Simulation summary

Formula & Space group & Method & Result \\
\hline
Cu2SO4 & C2/c, monoclinic & DFT-r2SCAN & B/G 2.71; longitudinal sound velocity 3.36 km s⁻¹; S-wave velocity V_S 1.67 km s⁻¹; average acoustic velocity 1.88 km s⁻¹; Debye temperature θ_D 238 K; κ_L,min 0.68 W/(m K) \\
Na3Li3V2F12 & R-3c, rhombohedral & r²SCAN+U & depth of the opposite-spin VBM below the overall VBM 3.53 eV; energy of the other spin channel's band edge above the conduction band minimum 1.24 eV \\
NaTh2P3 & Immm, orthorhombic & r²SCAN+rVV10 & m_e* 0.36 m0 \\
Rh3Ir2 & P2_1/m, monoclinic & DFT-r2SCAN & avg. Bader charge (Rh) 0.06 e; avg. Bader charge (Ir) -0.09 e \\
Y3PdCu3 & Imm2, orthorhombic & DFT-r2SCAN & heat of formation -0.39 eV per atom \\
Li2Mn3SnO8 & Cmc2_1, orthorhombic & r²SCAN+U & depth of the opposite-spin VBM below the overall VBM 0.05 eV; energy of the other spin channel's band edge above the conduction band minimum 0.17 eV \\
Fe6Co & C2/m & DFT-r2SCAN & volume 11.6 Å3/atom \\
C24H18Cl2N4O2 & P-1, triclinic & r²SCAN+rVV10 & shortest H–O distance 0.98 Å; shortest H–N distance 1.07 Å; shortest C–H distance 1.08 Å; shortest C–N distance 1.30 Å; NN C–C separation 1.37 Å; shortest H–Cl distance 2.08 Å \\
Y5IrIn4 & P4/mmm, tetragonal & DFT-r2SCAN & yttrium 4d occupation number per atom 2.1; mean energy of the filled yttrium 4d states measured from the Fermi level -2.20 eV; iridium 5d occupation number per atom 8.1; mean energy of the filled iridium 5d states measured from the Fermi level -2.71 eV; indium 5s occupation number per atom 1.2; mean energy of the filled indium 5s states measured from the Fermi level -5.82 eV \\
KCuFeS2 & I-4m2 & DFT-r2SCAN & average on-site plus induced spin moment μ_s per Fe 4 μB \\
CsRbSe5 & Cm, monoclinic & r²SCAN+rVV10 & cesium 5p occupation number per atom 6.0; occupied Cs 5p band centre relative to the VBM -8.38 eV; rubidium 4p occupation number per atom 6.0; occupied Rb 4p band centre relative to the VBM -11.20 eV; selenium 4p occupation number per atom 4.4; occupied Se 4p band centre relative to the VBM -2.76 eV \\
KSbH2Br8 & P-1, triclinic & r²SCAN+rVV10 & hull distance 19 meV per atom; cohesion energy 2.34 eV per atom; ρ 3.70 g/cm3; SOC-corrected formation energy -0.649 eV per atom \\
AgNiRuF6 & P-31c, trigonal & r²SCAN+U & fluorine 2p occupation number per atom 5.6; occupied F 2p band centre relative to the VBM -5.62 eV \\
NaLaCr2O8 & I-4m2, tetragonal & DFT-r2SCAN & lanthanum 5d occupation number per atom 1.0; occupied La 5d band centre relative to the VBM -2.61 eV; lanthanum 4f occupation number per atom 0.2; occupied La 4f band centre relative to the VBM -1.58 eV; chromium 3d occupation number per atom 3.9; occupied Cr 3d band centre relative to the VBM -3.50 eV \\
La4Ag & I4/mmm, tetragonal & DFT-r2SCAN & product of resistivity and electron mean free path along the least favourable axis 52.8 ×10⁻¹⁶ Ω m²; degree of transport spin polarisation -24 % \\
RuRh8 & I4/mmm, tetragonal & DFT-r2SCAN & unscreened intraband plasma energy 6.69 eV; lowest plasmon frequency 9.34 eV; −ε_1/ε_2 at 633 nm 1.1; percentage of solar radiation absorbed by an opaque slab 16 %; visible light transmittance of a 10 nm film 9 %; spectral extent of optical hyperbolicity 0.00 eV \\
BaNi6Ga12 & R-3m, rhombohedral & DFT-r2SCAN & free-carrier plasma frequency 3.11 eV; r.m.s. Fermi speed 4.42 ×10⁵ m/s; ρλ 24.8 ×10⁻¹⁶ Ω m²; minimum plasma energy ħω_p 3.08 eV; maximum plasma frequency 3.17 eV; resistivity scaling figure of merit ρλ for the best axis 24.4 ×10⁻¹⁶ Ω m² \\
Na2TlCrBr6 & R3, rhombohedral & r²SCAN+U+rVV10 & electron eff. mass (ab plane) 1.6 m0; electron effective mass along the c axis 2.0 m0 \\
YPd2Zn2 & I4/mmm, tetragonal & DFT-r2SCAN & electric field gradient V_zz at Y 8.19 ×10²¹ V/m²; quadrupole asymmetry parameter for yttrium 0.00; electric field gradient V_zz at Pd -7.99 ×10²¹ V/m²; quadrupole asymmetry parameter for palladium 0.00; size of the Pd NMR quadrupolar coupling C_Q 127 MHz; highest zero-field quadrupole resonance frequency of the Pd nuclei 38.2 MHz \\
TlNpPuO6 & C2/m, monoclinic & r²SCAN+U & electric field gradient V_zz at Tl -21.6 ×10²¹ V/m²; quadrupole asymmetry parameter for thallium 0.21 \\
Sc3Ag4Al4 & Immm & DFT-r2SCAN & Sc-3d N(E_F) per eV per Sc atom 1.09; Ag-4d N(E_F) per eV per Ag atom 0.070; Al-3p N(E_F) per eV per Al atom 0.31 \\
Zr5O2 & C2/c, monoclinic & DFT-r2SCAN & modulus of elasticity in shear 78.6 GPa; Young's modulus 201 GPa; negative ratio of transverse to axial strain 0.28; ρ 6.77 g/cm3; K 151 GPa; universal anisotropy factor A_U 0.19 \\
C14H10N6O4Zn & Cc, monoclinic & r²SCAN+rVV10 shifted to the HSE06 gap & refractive index at 589 nm in a direction 21° from the a axis 1.72; refractive index at 589 nm for light polarized along b 1.76; index of refraction at 589 nm for light polarized 40° from the c-axis 1.90 \\
V2Pd6Pt & C2/m, monoclinic & DFT-r2SCAN & volume 14.6 Å3/atom \\
C22H24N4O4Zn & P-1, triclinic & r²SCAN+rVV10 & modulus of elasticity in shear 5.9 GPa; Young's modulus 15.6 GPa; negative ratio of transverse to axial strain 0.32; ρ 1.55 g/cm3; K 11.3 GPa; universal anisotropy factor A_U 7.8 \\
Y3ZrCo8 & R3m, rhombohedral & DFT-r2SCAN & calculated E_gap 0.00 eV \\
SrCaAl2Si2 & P-3m1, trigonal & DFT-r2SCAN & unscreened intraband plasma energy 4.06 eV; minimum unscreened plasma energy over polarizations 3.06 eV; lowest plasmon frequency 13.11 eV; percentage of solar radiation absorbed by an opaque slab 57 %; visible light transmittance of a 10 nm film 42 %; spectral extent of optical hyperbolicity 0.08 eV \\
SrCa3V4O12 & Pm, monoclinic & r²SCAN+U & pressure derivative of the band gap -14.5 meV/GPa; calculated ∂E_g/∂(ln V) 2.64 eV; normalized volume derivative of the magnetic moment, (V/M)(dM/dV) 0.68; K 181 GPa \\
C17H13F3O2S & P-1, triclinic & r²SCAN+rVV10 & VB1–VB2 splitting 0.00 eV \\
PbSn2Se3 & P-3m1, trigonal & r²SCAN+rVV10 & volume-specific absorption cross-section σ_abs/V of a small sphere in H₂O (400–700 nm) 7.5 μm²/μm³; volume-specific absorption cross-section σ_abs/V of a small sphere in H₂O (700–1350 nm) 1.8 μm²/μm³ \\
Zr4IrZn3 & Pmmm, orthorhombic & DFT-r2SCAN & L* (CIELAB colour) 80; colour parameter a* 1; yellowness (b*) 4; CIELAB chroma 5 \\
Mg3IrPd2Ga3 & P-62m & DFT-r2SCAN & intensity reflection coefficient at 450 nm 48 %; intensity reflection coefficient at 550 nm 57 %; intensity reflection coefficient at 633 nm 70 %; intensity reflection coefficient at 650 nm 71 % \\